r²SCAN+rVV10 predicts that a ferroelectric Pca2_1 Hf0.5Zr0.5O2(001) film sandwiched between W(110) electrodes under short-circuit conditions (8 cation planes thick, ordered alloy, bcc W strained to the oxide's in-plane lattice, abrupt single-domain model, P relative to fluorite (cubic), top W electrode with its interface plane replaced by Nb, P toward the top interface) (remark: not checked against measurements) has an out-of-plane polarization in the film's middle as a share of the bulk's of 94 %.

r²SCAN+rVV10 predicts that a parallel-plate capacitor of wurtzite-type Al0.67Sc0.33N(0001) with both Mo(110) plates grounded (8 cation planes thick, ordered alloy with zigzag chains of the rarer cation, bcc Mo strained to fit the film, abrupt single-domain model, with Al in place of all the outermost cations at its top interface, polarized toward the top interface) (remark: not checked against measurements) has an out-of-plane polarization in the film's middle as a share of the bulk's of 101 %.

r²SCAN+rVV10 predicts that a shorted capacitor of wurtzite Al0.67Sc0.33N (0001) between Ti-ended TiN(111) electrodes (8 cation planes thick, ordered alloy with zigzag chains of the rarer cation, rock-salt TiN strained to fit the film, single domain, with 1/3 F added for each outermost cation at its top interface, polarized toward the top interface) (remark: not checked against measurements; the electrode is strained by up to 5.6%) has an out-of-plane polarization in the film's middle as a share of the bulk's of 103 %.